Simulation summary

According to r2SCAN, zinc-blende copper monochloride has a compression modulus of 57 GPa. As measured, it has a bulk modulus of 39.3 GPa (sphalerite). According to r2SCAN, rhombohedral AlH6La (space group R-3m) has a shear modulus G of 47 GPa and a modulus of elasticity in tension of 116 GPa. According to r2SCAN, SrRhCd (space group Pnma) has an enthalpy of formation of -0.3 eV per atom. According to r2SCAN, NiCrO4 (space group Cmcm) has a shear modulus G of 57 GPa and a modulus of elasticity in tension of 140 GPa.